Calculated properties

formula; space group; case; method; remark; result
AuSrP; Cmc2_1, #36; -; MS1; doubtful: the gap is so narrow that the bands may be inverted; electron effective mass m* 0.30 mₑ
Sn7Nb10; P-31m, #162; substitutional Cd impurity at the Sn site (6-fold site), 1 out of 14; r2SCAN; -; "unit-cell parameter a 8.203 angstrom; lattice parameter c 5.739 angstrom; average bond length at the dopant site (6 nearest neighbors) 2.751 angstrom; relative variation of the volume per atom 0.199 %"